1. α-cristobalite SiO₂(101) slab terminated by 4.9 single Si–OH groups per nm² of surface, etch step (*O)SiCl3 + HCl(g) → *OH + SiCl4(g) (HCl breaking the last Si-O back bond; once the site has reacted with 2 HCl), A_cell = 1.63 nm²: transition-state theory on r²SCAN+rVV10 (remark: this method missed its lab check on barriers) log10 of the forward rate per vacant site (s⁻¹) from the gas at a reactant partial pressure of 1 Torr and 25 °C -21.6, log10 of the forward rate per vacant site (s⁻¹) from the gas at a reactant partial pressure of 1 Torr and 250 °C -11.5, log10 of the forward rate per vacant site (s⁻¹) from the gas at a reactant partial pressure of 1 Torr and 600 °C -6.0, log₁₀ of the surface reaction rate constant k (s⁻¹) from the adsorbed state at 25 °C -19.8, log₁₀ of the surface reaction rate constant k (s⁻¹) from the adsorbed state at 250 °C -6.3, log₁₀ of the surface reaction rate constant k (s⁻¹) from the adsorbed state at 600 °C 0.9
2. Ge(111) surface with each topmost Ge atom bonded to one H atom, etch step (*Ge)GeF3 + HF(g) → *GeH + GeF4(g) (HF breaking the last Ge-Ge back bond), A_cell = 1.25 nm²: transition-state theory on HSE06-D3(BJ)//r²SCAN+rVV10 with a ωB97M-V cluster correction (remark: r2SCAN+rVV10 missed its lab check on barriers) log10 of the forward rate per vacant site (s⁻¹) from the gas at a reactant partial pressure of 1 Torr and 25 °C -29.5, log10 of the forward rate per vacant site (s⁻¹) from the gas at a reactant partial pressure of 1 Torr and 250 °C -15.7, log10 of the forward rate per vacant site (s⁻¹) from the gas at a reactant partial pressure of 1 Torr and 600 °C -8.3, log₁₀ of the surface reaction rate constant k (s⁻¹) from the adsorbed state at 25 °C -24.7, log₁₀ of the surface reaction rate constant k (s⁻¹) from the adsorbed state at 250 °C -9.0, log₁₀ of the surface reaction rate constant k (s⁻¹) from the adsorbed state at 600 °C -0.6
3. Si₀.₅Ge₀.₅(100)-2×1 with one Cl saturating the dangling bond of each dimer atom, etch step H(g) → H (on the site's neighbour Si), with the surface's Si-Si parted (the first reaction of H• near the Ge-Si back bond of (*Ge)(*Si)(*SiCl)GeCl), near the site: one Si that starts bonded to Si at 2.35, Si at 2.37, Si at 2.38 and Ge at 2.41 Å, 1.22 nm² cell: transition-state theory on HSE06-D3(BJ)//r²SCAN+rVV10 with a ωB97M-V cluster correction (remark: r2SCAN+rVV10 missed its lab check on barriers; another bond may react more easily; one random arrangement of the alloy; semilocal DFT tends to lower or remove radicals' barriers; the saddle may be that of another motion) log10 of the forward rate per vacant site (s⁻¹) from the gas at a reactant partial pressure of 1 Torr and 25 °C 3.7, log10 of the forward rate per vacant site (s⁻¹) from the gas at a reactant partial pressure of 1 Torr and 250 °C 4.4, log10 of the forward rate per vacant site (s⁻¹) from the gas at a reactant partial pressure of 1 Torr and 600 °C 4.8
4. LaF₃ (0001) surface, ligand transfer F* + SOCl2 → Cl* + SOFCl, which hands Cl to a top La atom (originally bonded to 9 F), 1.33 nm² slab cell: transition-state theory on ωB97M-V//r²SCAN+rVV10 (remark: r2SCAN+rVV10 missed its lab check on barriers; a lower path may exist) base-10 logarithm of the forward rate per unoccupied site in s⁻¹, from the gas at 1 Torr, 150 °C -10.9, base-10 logarithm of the forward rate per unoccupied site in s⁻¹, from the gas at 1 Torr, 250 °C -8.6, base-10 logarithm of the forward rate per unoccupied site in s⁻¹, from the gas at 1 Torr, 350 °C -7.0, log10 k (k in s⁻¹) at 150 °C, starting from the adsorbed state -7.6, log10 k (k in s⁻¹) at 250 °C, starting from the adsorbed state -3.7, log10 k (k in s⁻¹) at 350 °C, starting from the adsorbed state -1.0
5. H-covered InN(0001)-2×2 with N adatoms, reaction CH3(g) + H* → CH4(g) (abstraction by a radical) at a surface N adatom, 1.30 nm² cell: transition-state theory on HSE06-D3(BJ)//r²SCAN+rVV10 (remark: r2SCAN+rVV10 missed its lab check on barriers; a higher saddle may lie on the way; the barrier may be largely the molecule's release from another site) log10 of the rate in s⁻¹ per unoccupied site for gas-phase reactant at 1 Torr crossing the barrier at 400 °C 1.6, log10 of the rate in s⁻¹ per unoccupied site for gas-phase reactant at 1 Torr crossing the barrier at 550 °C 2.1, log10 of the rate in s⁻¹ per unoccupied site for gas-phase reactant at 1 Torr crossing the barrier at 700 °C 2.4
6. Si(100)-(2×1):Cl with one Cl per dimer atom, etch step Cl2(g) → Cl (on a further Si) + Cl (on a further Si and its neighbour Si), with the surface's Si-Si parted (the first reaction of Cl2 near the C-Si dimer bond of (*Si)2(*SiCl)CCl; C in place of the reacting Si atom), A_cell = 1.18 nm²: transition-state theory on RPBE//r²SCAN+rVV10 (remark: r2SCAN+rVV10 missed its lab check on barriers; a higher saddle may lie on the way; a lower path may exist; another bond may react more easily) log10 of the forward rate per vacant site (s⁻¹) from the gas at a reactant partial pressure of 1 Torr and 25 °C -24.8, log10 of the forward rate per vacant site (s⁻¹) from the gas at a reactant partial pressure of 1 Torr and 250 °C -13.2, log10 of the forward rate per vacant site (s⁻¹) from the gas at a reactant partial pressure of 1 Torr and 600 °C -6.9
7. pristine GaAs(110) surface with +1.5% strain applied in the surface plane, reaction AsH3(g) → AsH2* + H* (dissociative adsorption; AsH2 goes to the Ga atom and H to the As atom) at two bonded surface atoms (bare Ga and bare As), in-plane supercell area 1.39 nm²: transition-state theory on ωB97M-V//r²SCAN+rVV10 (remark: r2SCAN+rVV10 missed its lab check on barriers) log10 of the rate in s⁻¹ per unoccupied site for gas-phase reactant at 1 Torr crossing the barrier at 400 °C -3.6, log10 of the rate in s⁻¹ per unoccupied site for gas-phase reactant at 1 Torr crossing the barrier at 550 °C -2.4, log10 of the rate in s⁻¹ per unoccupied site for gas-phase reactant at 1 Torr crossing the barrier at 700 °C -1.6, log10 k (s⁻¹) for barrier crossing from the adsorbed state, 400 °C 1.9, log10 k (s⁻¹) for barrier crossing from the adsorbed state, 550 °C 3.8, log10 k (s⁻¹) for barrier crossing from the adsorbed state, 700 °C 5.1
8. OH-terminated α-Al₂O₃(0001) with a bridging-OH coverage of 15.3 per nm², reaction O-AlMe(OiPr)* + O3 → O-AlMe(OCMe2-OOOH)* (oxidant's insertion; following O-H* + AlMe2(OiPr) → O-AlMe(OiPr)* + CH4; the grafted Al is bonded to one O and one OH of the surface), in-plane supercell area 1.37 nm²: transition-state theory on ωB97M-V//r²SCAN+rVV10 (remark: not checked against measurements; a barrierless path may exist; a higher saddle may lie on the way; a lower path may exist; a spin crossing wasn't calculated; one determinant describes ozone poorly) log10 of the rate in s⁻¹ per unoccupied site for gas-phase reactant at 1 Torr crossing the barrier at 300 °C 1.3, log10 of the rate in s⁻¹ per unoccupied site for gas-phase reactant at 1 Torr crossing the barrier at 400 °C 1.5